Compound & Space group & Case & Method & Remark & Result \\
\hline
Y3MnGaS7 & P63 & T/K = 300 & r²SCAN & - & cubic forces at classical thermal displacements percent of harmonic 18; four phonon percent of heat carrying phonons scattering 5; tunnelling percent of conductivity 14 \\
Ba2EuTaO6 & R-3 & - & r²SCAN & - & vibrational free energy (50 K) 49 meV/atom; vibrational free energy (100 K) 46 meV/atom; vibrational free energy (200 K) 30 meV/atom; vibrational free energy (298 K) 6 meV/atom; vibrational free energy (600 K) -108 meV/atom; vibrational free energy (1000 K) -316 meV/atom \\
Ca3SnTe4 & P4/mmm & CB electrons & r²SCAN+SOC & The undoped crystal's own electrons and holes change the coefficient by 10 μV/K or more up to 10¹⁸ per cm³ at 900 K, and the second set's often at heavier doping and lower temperature too. Those values hang on the gap, and on giving electrons and holes the same relaxation time. r2SCAN usually makes a gap too narrow. HSE06 gives these bands a gap of 0.86 eV & highest power factor over relaxation time (with a coefficient of at least 100 microvolt per K, 300 K) 8.2 ×10¹⁰ W/(m K² s); highest power factor over relaxation time (with a coefficient of at least 100 microvolt per K, 600 K) 44 ×10¹⁰ W/(m K² s) \\
Ca3Mg2Cu2As4 & P-3m1 & - & r²SCAN & - & highest phonon frequency 340 cm-1; mean phonon frequency 171 cm-1; Debye temperature of the mean phonon frequency 327 K; widest phonon gap 0 cm-1; zero point energy 31.7 meV/atom; isochoric specific heat at 298 K 0.432 J/(g K) \\